{"compound": "O dangling bond (backed by one Si) with added OH near the interface of SiO2 on the polar faces of 4H-SiC", "system": "3.3 Å into the amorphous SiO2 from interface 1, the Si face, (0001), of 4H-SiC against SiO2", "method": "DFT-r2SCAN", "remark": "one site in one model; shallow levels aren't counted; a lower structure may be missing", "charge state of lowest formation energy for E_F from E_v to E_c of 4H-SiC [e]": 0.00}